DFT results

DFT (LDA) predicts that Al-substituted rutile TiO2 (16-f.u. supercell, 2 Al_Ti, 1 oxygen vacancy) (lowest in energy of the configurations sampled, (110) film fully strained on RuO2, Cm structure, undistorted rutile axes a ≤ b, monodomain at 0 K with strain held fixed) (remark: the same calculation in r2SCAN+rVV10 missed its lab check; the rutile cell can't hold a distortion that may lower it; for one orientation of the dopants; the cell is polar, so this may be a frozen ferroelectric's response; undoped rutile TiO2 comes out much too soft) has an out-of-plane dielectric constant between fields of ±1 MV/cm of 61.5, a change in out-of-plane polarization from 0 to 1 MV/cm, for the stiffer sign of the field of 5.23 μC/cm2 and an energy stored per unit volume at a through-thickness field of 1 MV/cm of the stiffer polarity of 2.59 J/cm³.